{"compound": "hexagonal Zr3Fe5Al", "space_group": "P63/mcm", "method": "r²SCAN", "cell volume per atom [Å^3/atom]": 15.1}